Within r2SCAN+rVV10//rev-vdW-DF2, the reaction MoO2Cl2* + SiH3* → MoO2Cl* + SiH3Cl* on Mo/Si-terminated tetragonal MoSi2(110) (remark: this method puts whole depositions too far uphill) is found to have a reaction energy for separately adsorbed reactants and products of 0.24 eV. the reaction Hdmap* → dmap* + H* on Ni/Si-terminated NiSi(010) (axes b < a < c) (Hdmap: 1-dimethylamino-2-propanol, dmap: 1-dimethylamino-2-propoxide) was studied in harmonic transition-state theory on r2SCAN+rVV10//rev-vdW-DF2 (remark: the same calculation in rev-vdW-DF2 missed its lab check on barriers), where its log10 kf(200 °C) in s⁻¹ equals 13.0, its log10 kf(300 °C) in s⁻¹ equals 13.1, its log10 kf(400 °C) in s⁻¹ equals 13.1, its log10 of the backward rate constant in site⁻¹ s⁻¹ at 300 °C and unit coverages equals -0.3 and its log10 of the reaction probability per gas-surface collision at 300 °C equals 0.0. An O atom (bonded to 1 Ti at 1.81 Å and 1 Hf at 1.97 Å with an angle of 122°; 2.5 Å from the defect's centre; 1.9 Å into the monoclinic HfO2(010) from the electrode's outer plane) at interstitial F (2.6 Å into the monoclinic HfO2(010) from the electrode's outer plane) in a stack of MIM structure with a monoclinic HfO₂(010) dielectric, TiN(001) electrodes and 3.7 × 10¹⁴ cm⁻² of excess O was studied in DFT (r2SCAN) (remark: one small model of the interface; includes a wider rearrangement of the stack), where its Bader partial charge q of oxygen (ground state) equals -1.20 e and its number of electrons gained by the core-ionized atom in bands within ~1 eV of EF equals 0.00. the gas-phase reaction SiI3OCH3 → SiIOCH3 + I2 was studied in rev-vdW-DF2//PBE0-D3(BJ) (remark: not checked against measurements), where its ΔH_298K of reaction equals 243.4 kJ/mol. the second transition structure along the aqueous pathway for H₃PO₄-facilitated Si–N scission by water in silicon nitride modeled as a Si(NHSiH₃)(OH)₂-NHSiH₃ cluster (3 further explicit waters, etchant at 1 mol/L, associative path; at this point: H transfer) was studied in B3LYP-D4/C-PCM, where its Si–N distance to the leaving group equals 2.005 Å and its imaginary-mode frequency νi (magnitude) equals 577 1/cm. the cleavage of the Si–Ge bond by aqueous F⁻ in the SiH(GeH₃)₂-GeH₃ cluster model of SiGe (3 further explicit waters, etchant at 1 mol/L, associative path) was studied in LC-ωPBE-D3(BJ)/SMD//B3LYP-D4 (remark: this method missed its lab check), where its ΔG of the reactant complex vs. separated reactants (25 °C) equals 36.9 kJ/mol, its first transition-state free energy referenced to the reactants at infinite separation (silicon–fluorine bond formation, 25 °C) equals 79.7 kJ/mol, its Gibbs free energy at 25 °C of adduct intermediate Int1 referenced to the infinitely separated reactants equals 67.9 kJ/mol, its Gibbs free energy change at 25 °C from the separated reactants to the second intermediate, with the bond broken and a new group bonded to the central atom equals 103.1 kJ/mol, its Gibbs free energy of TS3 (Si–O bond formation with H transfer) relative to the separated reactants at 25 °C equals 112.6 kJ/mol and its G(product complex) − G(separated reactants) at 25 °C equals 8.5 kJ/mol. Within HSE06 on r2SCAN+rVV10 geometries, Ca₂ZrO₄ in the Ruddlesden-Popper structure ((001) film at -2% biaxial strain, space group Pbca) (remark: not checked against measurements) is found to have a calculated band gap of 5.79 eV. Within harmonic transition-state theory on RPBE//rev-vdW-DF2, the surface reaction AlH₃Cl(ads) + WO₂Cl(ads) → WHO₂Cl(ads) + AlH₂Cl(ads) on W(110) is found to have a base-10 logarithm of the per-site forward rate constant in s⁻¹ at 200 °C and unit coverages of 7.5, a base-10 logarithm of the per-site forward rate constant in s⁻¹ at 300 °C and unit coverages of 8.3, a base-10 logarithm of the per-site forward rate constant in s⁻¹ at 400 °C and unit coverages of 8.9 and a log10 of the backward rate constant in site⁻¹ s⁻¹ at 300 °C and unit coverages of 11.4. O vacancy with added F near the amorphous SiO₂/amorphous InGaZnO₄ interface (model 2) (3.2 Å into the amorphous InGaZnO4 from interface 1) was studied in hybrid DFT (HSE06) (remark: one site in one model; includes a wider rearrangement of the stack; not checked against measurements), where its EB, positive when bound, relative to interstitial F 7.0 Å deep in amorphous InGaZnO₄, EF = E_CBM of amorphous InGaZnO₄ equals 2.69 eV. Within scalar-relativistic r2SCAN, an isolated pair of neutral Hg and Tl atoms (lowest electronic state found, relative to the separate atoms) (remark: not checked against measurements) is found to have an interaction energy ΔE_int at 1 Å of 407.8 eV and an interaction energy ΔE_int at 1.1 Å of 263.5 eV. Within DFT (r2SCAN), a Zn atom (neighbours O at 1.82, 1.89 and 2.06 Å; nearest metal Ga at 2.97 Å; 1.95 Å from the defect) at an O vacancy (charge +2; the missing O was bonded to 1 In, 1 Ga and 2 Zn; nearest metals Zn at 2.0 Å, Ga at 2.1 Å, Zn at 2.1 Å, In at 2.9 Å and Zn at 3.1 Å) in reduced-density amorphous InGaZnO₄ (ρ = 4.75 g cm⁻³) (remark: not checked against measurements; a learned potential made the glass; without the cell's charged background, about 0.2 eV higher per unit of positive charge; with the core hole its sign may differ) is found to have an initial-state Zn 1s core-level binding energy shift relative to the Zn average in the defect-free film of 1.53 eV and an initial-state Zn 1s core-level shift (CLS) from the same atom's binding energy in the pristine structure of 1.26 eV. H interstitial in 5:1:6 (In:Ga:Zn) amorphous In-Ga-Zn oxide (charge -1, with H bonded to Zn at 1.68 Å, In at 1.87 Å, Zn at 2.23 Å, and 2.57 Å from the nearest O) was studied in DFT (r2SCAN) (remark: a learned potential made the glass; this method's wavenumbers just missed their lab check), where its highest-frequency H vibrational mode (harmonic) equals 1628 1/cm and its q_Bader(H) equals -0.45 e. Within LAK, LaPd3S4 (space group Pm-3n) (r2SCAN structure) is found to have a ρ₀λ figure of merit in the constant-mean-free-path approximation of 29.4 ×10⁻¹⁶ Ω m². Within r2SCAN with HSE06 band edges, a substitutional Cd impurity at the Si site in 4H-SiC (on the 2b site with 4 C neighbours at a mean 1.89 Å, in the growth that favours it most, with chemical potentials relative to the elements of 0 eV for Cd and -0.59 eV for Si) (remark: not converged with the cell's size; not checked against measurements) is found to have a formation energy E_f of the defect with charge 0 for a Fermi level at the top of the valence band of 5.61 eV, a formation energy E_f of the defect with charge -1 for a Fermi level at the top of the valence band of 6.79 eV, a formation energy E_f of the defect with charge -2 for a Fermi level at the top of the valence band of 8.42 eV and an energy of defect formation with the Fermi level at the gap centre of 5.22 eV. Within hybrid DFT (HSE06), F on N's site next to a vacancy of Ga in wurtzite GaN (space group P63mc) (net spin 1 μB at charge +2 and 2 μB at charge +1) (remark: the spin is unsure; may be a broken-symmetry spin state; such energies were too low in their lab check) is found to have a vertical emission energy for radiative capture of an electron by the defect in charge state +2 of 2.25 eV and an E_abs for hole photoemission to the valence band from q = +2 (vertical) of 0.96 eV. Within harmonic transition-state theory on r2SCAN+rVV10//rev-vdW-DF2, splitting of CNC(CH₂)NC* into CH₂CNC* and CN* on the (0001) face of ruthenium with preadsorbed nitrogen at 3.9 × 10¹⁴ cm⁻² (1.02 nm² cell) (remark: the same calculation in rev-vdW-DF2 missed its lab check on clean surfaces' barriers; the layer rearranges into a higher form than its reference, and a lower one may exist; the search may have missed a lower arrangement of the layer) is found to have a log10 kf(200 °C) in s⁻¹ of 1.8, a log10 kf(300 °C) in s⁻¹ of 3.9, a log10 kf(400 °C) in s⁻¹ of 5.4 and a log10 of the backward rate constant in site⁻¹ s⁻¹ at 300 °C and unit coverages of 3.6.